First-principles data

[r2SCAN+rVV10] Y/W co-doped orthorhombic Pbcn Hf₀.₅Zr₀.₅O₂ with 6.25% Y and 3.12% W on the cation sites, zero stress, one Zr₁₅Hf₁₄Y₂WO₆₄ special quasirandom structure (SQS): effective coordination number around W = 5.6, average bond distance of W to its bonded neighbors = 1.912 Å, effective coordination number around O = 2.8, average bond distance of O to its bonded neighbors = 2.081 Å
[r2SCAN+rVV10] tetragonal polymorph of Hf₀.₅Zr₀.₅O₂ (P42/nmc) with 3.12% of its cation sites taken by Sr and 3.12% by W, zero stress, one Hf₁₅Zr₁₅SrWO₆₄ special quasirandom structure (SQS): effective coordination number around W = 4.3, average bond distance of W to its bonded neighbors = 1.837 Å, effective coordination number around O = 3.2, average bond distance of O to its bonded neighbors = 2.128 Å